DFT results

At the r2SCAN+rVV10 level, monoclinic (P21/c) HfO2 with Lu on 12.5% of the cation sites and compensating vacancies on 3.12% of the O sites (stress-free, one quasi-random Hf28Lu4O62 cell) (remark: not checked against measurements) shows a Hill average of the bulk modulus, K$_H$ of 200 GPa and a Hill-averaged shear modulus of 94 GPa.
According to DFT-PBEsol, Pca2₁ Hf$_{0.5}$Zr$_{0.5}$O$_2$ with 6.25% Y on cation sites, compensated by vacancies on 1.56% of O sites (unstressed, disorder represented by a single Hf$_{15}$Zr$_{15}$Y$_2$O$_{63}$ quasirandom cell) (remark: not checked against measurements) has a Hill average of the bulk modulus, K$_H$ of 208 GPa and a Hill-averaged shear modulus of 99 GPa.
At the DFT-HSE06 level, Pca2₁ ZrO$_2$ with 6.25% La on cation sites, compensated by vacancies on 1.56% of O sites (unstressed, disorder represented by a single Zr$_{30}$La$_2$O$_{63}$ quasirandom cell) (remark: not checked against measurements) shows a Hill average of the bulk modulus, K$_H$ of 191 GPa and a Hill-averaged shear modulus of 95 GPa.
At the DFT-r2SCAN level, polar orthorhombic (Pca21) ZrO2 with Te on 3.12% of the cation sites (stress-free, one quasi-random Zr31TeO64 cell) (remark: not checked against measurements) shows a Hill average of the bulk modulus, K$_H$ of 201 GPa and a Hill-averaged shear modulus of 104 GPa.
According to DFT (LDA), Pca2₁ Hf$_{0.5}$Zr$_{0.5}$O$_2$ with 18.8% Al on cation sites, compensated by vacancies on 4.69% of O sites (unstressed, disorder represented by a single Hf$_{13}$Zr$_{13}$Al$_6$O$_{61}$ quasirandom cell) (remark: not checked against measurements) has a Hill average of the bulk modulus, K$_H$ of 187 GPa and a Hill-averaged shear modulus of 86 GPa.
At the r2SCAN+rVV10 level, Hf$_{0.5}$Zr$_{0.5}$O$_2$ in the monoclinic P21/c phase, La substituting on 6.25% of cation sites and F on 3.12% of anion sites (unstressed, disorder represented by a single Hf$_{15}$Zr$_{15}$La$_2$O$_{62}$F$_2$ quasirandom cell) (remark: not checked against measurements) shows a Hill average of the bulk modulus, K$_H$ of 159 GPa and a Hill-averaged shear modulus of 85 GPa.
At the r2SCAN+rVV10 level, layered La-doped Pca2₁ ZrO$_2$, La on 12.5% of cation sites filling adjacent cation planes ⊥ b in turn, with compensating vacancies on 3.12% of O sites (Zr$_{28}$La$_4$O$_{62}$ supercell, cell shape and volume relaxed to zero stress) (remark: not checked against measurements) shows a Hill average of the bulk modulus, K$_H$ of 190 GPa and a Hill-averaged shear modulus of 83 GPa.
According to DFT-PBEsol, polar orthorhombic (Pca21) HfO2 with Cd on 6.25% of the cation sites and compensating vacancies on 3.12% of the O sites (stress-free, one quasi-random Hf30Cd2O62 cell) (remark: not checked against measurements) has a Hill average of the bulk modulus, K$_H$ of 206 GPa and a Hill-averaged shear modulus of 98 GPa.
According to DFT-r2SCAN, In/Ta co-substituted Pca2₁ Hf$_{0.5}$Zr$_{0.5}$O$_2$ (In on 3.12% of cation sites, Ta on 3.12% of cation sites) (unstressed, disorder represented by a single Hf$_{15}$Zr$_{15}$InTaO$_{64}$ quasirandom cell) (remark: not checked against measurements) has a Hill average of the bulk modulus, K$_H$ of 208 GPa and a Hill-averaged shear modulus of 110 GPa.
According to DFT-HSE06, V- and N-doped o-Hf$_{0.5}$Zr$_{0.5}$O$_2$ (Pca2₁), V on 6.25% of cation sites and N on 3.12% of anion sites (unstressed, disorder represented by a single Hf$_{15}$Zr$_{15}$V$_2$O$_{62}$N$_2$ quasirandom cell) (remark: not checked against measurements) has a Hill average of the bulk modulus, K$_H$ of 185 GPa and a Hill-averaged shear modulus of 100 GPa.
According to r2SCAN+rVV10, (Y, Nb) co-doped monoclinic HfO$_2$ (P21/c) with 6.25% Y and 6.25% Nb on the cation sites (unstressed, disorder represented by a single Hf$_{28}$Y$_2$Nb$_2$O$_{64}$ quasirandom cell) (remark: not checked against measurements) has a Hill average of the bulk modulus, K$_H$ of 181 GPa and a Hill-averaged shear modulus of 99 GPa.
According to DFT-PBEsol, Sc/Ta co-substituted Pca2₁ HfO$_2$ (Sc on 12.5% of cation sites, Ta on 12.5% of cation sites) (unstressed, disorder represented by a single Hf$_{24}$Sc$_4$Ta$_4$O$_{64}$ quasirandom cell) (remark: not checked against measurements) has a Hill average of the bulk modulus, K$_H$ of 210 GPa and a Hill-averaged shear modulus of 110 GPa.
According to r2SCAN+rVV10, tetragonal (P42/nmc) ZrO2 with Zn on 3.12% of the cation sites and compensating vacancies on 1.56% of the O sites (stress-free, one quasi-random Zr31ZnO63 cell) (remark: not checked against measurements) has a Hill average of the bulk modulus, K$_H$ of 182 GPa and a Hill-averaged shear modulus of 70 GPa.
At the DFT (LDA) level, Gd–Ti co-doped polar o-phase Hf$_{0.5}$Zr$_{0.5}$O$_2$ (Pca2_1) with Gd on 12.5% and Ti on 6.25% of cation sites, compensated by vacancies on 3.12% of O sites (unstressed, disorder represented by a single Hf$_{13}$Zr$_{13}$Gd$_4$Ti$_2$O$_{62}$ quasirandom cell) (remark: not checked against measurements; the polar phase is strongly distorted) shows a Hill average of the bulk modulus, K$_H$ of 217 GPa and a Hill-averaged shear modulus of 89 GPa.
At the DFT-r2SCAN level, C-alloyed polar Pca2₁ Hf$_{0.5}$Zr$_{0.5}$O$_2$ with C on 12.5% of cation sites (unstressed, disorder represented by a single Hf$_{14}$Zr$_{14}$C$_4$O$_{64}$ quasirandom cell) (remark: not checked against measurements; uncertain, as one strain is very soft) shows a Hill average of the bulk modulus, K$_H$ of 165 GPa and a Hill-averaged shear modulus of 75 GPa.
According to r2SCAN+rVV10, Sm-doped m-HfO$_2$ (P21/c), 6.25 cat% Sm, with 1.56% compensating O vacancies (unstressed, disorder represented by a single Hf$_{30}$Sm$_2$O$_{63}$ quasirandom cell) (remark: not checked against measurements) has a Hill average of the bulk modulus, K$_H$ of 196 GPa and a Hill-averaged shear modulus of 94 GPa.
At the DFT (LDA) level, Pca2₁ ZrO$_2$ with 3.12% Be on cation sites, compensated by vacancies on 1.56% of O sites (unstressed, disorder represented by a single Zr$_{31}$BeO$_{63}$ quasirandom cell) (remark: not checked against measurements; uncertain, as one strain is very soft) shows a Hill average of the bulk modulus, K$_H$ of 207 GPa and a Hill-averaged shear modulus of 93 GPa.